First-principles data

Q: What does r2SCAN+rVV10 give for an unsupported (010) nanosheet comprising 6 cationic layers of antipolar Pbca-Hf0.5Zr0.5O2 (indices for lattice parameters 10.0, 5.2 and 5.1 Å, cation planes alternately Hf and Zr, ε_biaxial = +1.5%, pristine surfaces) (remark: not checked against measurements; it may have no barrier to the lower form; only metastable)?
A: The surface excess stress parallel to the cell edge of length 5.14 Å (positive values indicate tension) is -2.22 N/m, the surface stress f⊥ (perpendicular to the 5.14 Å cell edge, positive for tension) is -3.87 N/m and the surface shear stress magnitude along the 5.14 Å cell vector is 0.00 N/m.